crystal & functional & remark & barrier to cross the sheet from its most stable binding site [eV] \\
\hline
one Ti atom on free-standing monolayer GaSe with one Se vacancy in the upper face & RPBE on r2SCAN+rVV10 geometries & not checked against measurements; may not be converged; leaving the opening costs more; a lower state that displaces an atom of the sheet isn't counted & 1.82 \\